Calculated properties

(101) Rb₂TeCl₆ surface (space group I4/m, No. 87), 11.8 Å thick by LDA → ionization energy 6.46 eV
(112̄0) YScCS surface (space group P6₃mc, No. 186), 5.3 Å thick by r2SCAN → ionization energy 3.63 eV
(112̄0) In₂Ga₂STe₃ surface (space group R3m, No. 160), 6.2 Å thick by r2SCAN → ionization energy 4.93 eV
(010) Ge₅S₂Se₂Te surface (space group Cm, No. 8), 7.8 Å thick by HISS+SOC → ionization energy 5.28 eV
RbVCl6 (space group C2/m), (010) surface, 6.9 Å film by PBEsol → ionization energy 7.07 eV
(110) Ag₂SiAs₂ surface (space group I4̄2d, No. 122), 12.0 Å thick by PBEsol → ionization energy 5.05 eV
(010) Cs₂AgCl₇ surface (space group I4/mmm, No. 139), 11.3 Å thick by PBEsol+D3(BJ) → ionization energy 6.52 eV
SrCuBi (space group P63/mmc), (11-20) surface, 6.9 Å film by HSE06 → ionization energy 4.02 eV